Simulation summary

I_S-doped wurtzite CdS (P63mc, 2.78% of S sites, 5.5×10²⁰ cm⁻³), periodic array of neutral dopants, at the undoped r2SCAN+rVV10 lattice, no spin-orbit coupling by r²SCAN (remark: not checked against measurements) => doped-to-undoped band velocity ratio at the Fermi surface, corrected for supercell band folding 1, retained spectral weight (unfolded band, Fermi surface) 98 %, contribution of iodine orbitals to the band on the Fermi surface (FS) 1.1 %, contribution of the replaced host atom to the band at the Fermi surface before doping 1.5 %
2H-MoS$_{2}$ (P63/mmc) with a substitutional Se_S density of 3.7×10²⁰ cm⁻³ (1% of the S sublattice), bulk layered crystal, periodic array of neutral dopants, at the undoped r2SCAN+rVV10 lattice, no spin-orbit coupling by r²SCAN on r²SCAN+rVV10 geometries (remark: not checked against measurements) => zone-folding-corrected conduction-band group velocity relative to the undoped band's, at the Fermi level that one electron per dopant would give 1.01, Bloch spectral weight of the unfolded CB where E$_{F}$ would lie if each dopant donated one electron 100 %, selenium admixture in the conduction band at the level reached if each dopant gave one electron 0.4 %, wavefunction weight of the undoped conduction band on the replaced atom, at the nominal Fermi level for one electron per impurity atom 0.3 %
2H-WSe$_{2}$ (P63/mmc) with a substitutional Te_Se density of 6.7×10²⁰ cm⁻³ (2.08% of the Se sublattice), bulk layered crystal, periodic array of neutral dopants, at the undoped r2SCAN+rVV10 lattice, no spin-orbit coupling by r²SCAN on r²SCAN+rVV10 geometries (remark: not checked against measurements) => zone-folding-corrected conduction-band group velocity relative to the undoped band's, at the Fermi level that one electron per dopant would give 1, Bloch spectral weight of the unfolded CB where E$_{F}$ would lie if each dopant donated one electron 98 %, tellurium admixture in the conduction band at the level reached if each dopant gave one electron 1.1 %, wavefunction weight of the undoped conduction band on the replaced atom, at the nominal Fermi level for one electron per impurity atom 0.5 %
O-substituted InN (P63mc, N-site dopant fraction 1.39%, dopant density 4.5×10²⁰ cm⁻³), periodic array of neutral dopants, at the undoped r2SCAN lattice, no spin-orbit coupling by TASK on r²SCAN geometries (remark: not checked against measurements) => doped-to-undoped band velocity ratio at the Fermi surface, corrected for supercell band folding 0.99, retained spectral weight (unfolded band, Fermi surface) 98 %, contribution of oxygen orbitals to the band on the Fermi surface (FS) 0.8 %, contribution of the replaced host atom to the band at the Fermi surface before doping 0.9 %